rhombohedral Mo3V3Si2(10-10) surface (R32, rhombohedral) (film thickness 5.8 Å) was studied in r²SCAN, where its work function equals 4.15 eV.

Within r²SCAN, Ag_Cu in cubic SnCu4Sr (F-43m, cubic) (substituted fraction x = 1/16) is found to have a computed gap between filled and empty levels of 0.105 eV.

Within r²SCAN, monoclinic Na10KCsAs4 (C2/m, monoclinic) (remark: doubtful: the gap is so narrow that the bands may be inverted) is found to have an electron effective mass of 0.09 electron masses.

Pb_Ti in orthorhombic Ti2CaO4 (Cmcm, orthorhombic) (substituted fraction x = 1/12) was studied in r²SCAN, where its density of states within about 0.4 eV of the Fermi level equals 0.414 states/eV per atom.

Within LDA, B_Pt (site 1 of 3) in tetragonal platinum(II) sulfide (P42/m, tetragonal) (substituted fraction x = 1/16) (remark: doubtful) is found to have a net spin moment of the cell of 0.309 μB and a largest spin moment on one atom of 0.072 μB.

trigonal Ga2Pt2Rh(0001) surface (P-3m1, trigonal) (film thickness 10.4 Å) was studied in GGA-PBEsol (remark: doubtful), where its density of states within about 0.2 eV of the Fermi level equals 0.422 states/eV per atom.

N_S (site 3 of 4) in a sheet of Sn3GeS4Se4 (substituted fraction x = 1/12) was studied in optPBE-vdW, where its work function equals 6.17 eV.

Within r²SCAN, Lu_Hf (site 2 of 2) in monoclinic hafnium(IV) nitride (C2/m, monoclinic) (substituted fraction x = 1/12) (remark: doubtful) is found to have a substitution energy of 1.91 eV.

hexagonal SnNi2Zr(10-10) surface (P63/mmc, hexagonal) (film thickness 11.0 Å) was studied in r²SCAN, where its density of states within about 0.2 eV of the Fermi level equals 0.746 states/eV per atom.

Within GGA-PBEsol, a neutral potassium-on-rubidium antisite defect (site 1 of 2) in monoclinic Rb2KTlI4 (P2/m) (vs. pure elements, 32 atoms/cell) is found to have a formation energy of 0.05 eV.

Within r2SCAN+D3(BJ), USb2O6 (C2/m) is found to have a computed smallest direct gap of 1.427 eV.

Within r²SCAN, V_Si^{0} (site 3 of 4) in monoclinic Ni3TiSi4 (Pm, monoclinic) (32-atom supercell, elemental reference states) is found to have a formation energy of 1.85 eV.

trigonal Cd2ZnBe3Se3Te3(10-10) surface (P31m, trigonal) (film thickness 6.1 Å) was studied in GGA-PBEsol, where its electron affinity equals 3.62 eV.

Within GGA-PBEsol, orthorhombic Bi3Mg3Ga2 (Fmmm, orthorhombic) (remark: doubtful) is found to have a density of states within about 0.4 eV of the Fermi level of 0.376 states/eV per atom.

Within HSE, orthorhombic rubidium permanganate(001) surface (Pnma, orthorhombic) (film thickness 7.6 Å) is found to have an ionization energy of 8.53 eV.

Pd2Au2Al (I4/mmm) was studied in r2SCAN+SOC, where its density of states within about 0.2 eV of the Fermi level equals 0.289 states/eV per atom.

Within PET-OMat-S (machine-learned potential), Te_Se^{0} (site 4 of 6) in monoclinic Hf4SSe6Te (Cm, monoclinic) (36-atom supercell, elemental reference states) (remark: doubtful: it includes the strain energy of another functional's geometry) is found to have a formation energy of 0.87 eV.

tetragonal GaZn7La2 (P-4m2, tetragonal) was studied in optPBE-vdW, where its density of states within about 0.4 eV of the Fermi level equals 0.602 states/eV per atom.

A neutral Rb vacancy (6-fold site) in Rb3RhF6 (P-1) (30-atom cell, from the pure elements) was studied in HSE (remark: doubtful: it includes the strain energy of another functional's geometry), where its formation energy equals 4.42 eV.

Within r²SCAN, rhombohedral CoRu5(10-10) surface (R32, rhombohedral) (film thickness 5.3 Å) (remark: doubtful) is found to have a computed band gap of 0.00 eV.

O_Cl (site 2 of 2) in rhombohedral SnCu2Cl6 (R3, rhombohedral) (substituted fraction x = 1/24) was studied in optPBE-vdW, where its net spin moment of the cell equals 0.998 μB and its largest spin moment on one atom equals 0.355 μB.

Within GGA-PBEsol, orthorhombic Ni5Co(010) surface (Cmmm, orthorhombic) (film thickness 10.4 Å) is found to have a surface energy of 2.60 J/m².

Within MACE-MPA-0 (machine-learned potential), Pb_K^{0} in orthorhombic PbCuK2N6O12 (Fmmm, orthorhombic) (44-atom supercell, elemental reference states) is found to have a formation energy of 2.22 eV.

Within GGA-PBEsol, V_Ti^{0} (next to 4 Bi and 8 Ti) in tetragonal BiTi7 (I4/mmm, tetragonal) (bismuth-rich, 32 atoms/cell) is found to have a formation energy of 0.31 eV.

Mg_Ti in 1T-titanium diselenide (P-3m1, trigonal) (substituted fraction x = 1/9) was studied in r2SCAN+D3(BJ), where its lattice constant a equals 3.559 Å, its lattice constant c equals 5.966 Å, its mean distance from the doped site to its 6 nearest neighbours equals 2.649 Å and its change in volume per atom equals 0.073 %.

Within GGA-PBEsol, tetragonal GaIr2W (P4/mmm, tetragonal) (remark: without LO-TO splitting) is found to have a highest zone-center phonon of 229 cm⁻¹.

Within GGA-PBEsol, cubic GaIrRuCr (F-43m, cubic) (remark: not the ground state) is found to have a magnetic moment of 0.51 μB per atom.

Within r²SCAN, CaTa3O8 (Cm) is found to have a mean distance from Ta to its 5 nearest neighbours of 1.992 Å.

Within r²SCAN, tetragonal Ni4CoFe2(110) surface (I4/mmm, tetragonal) (film thickness 8.7 Å) is found to have a magnetic moment of 1.53 μB per atom.

Within GGA-PBEsol, trigonal Sn2FeSr3O9 (P-3m1, trigonal) is found to have a volume of 12.7 Å³ per atom.

cubic InZnY2(110) surface (Fm-3m, cubic) (film thickness 7.7 Å) was studied in HSE (remark: doubtful: it includes the strain energy of another functional's geometry), where its surface energy equals 1.06 J/m².

orthorhombic Zn6Mg2Cs2As5P (Fmm2, orthorhombic) was studied in r2SCAN-L (remark: doubtful: it includes the strain energy of another functional's geometry), where its formation energy equals -0.49 eV per atom.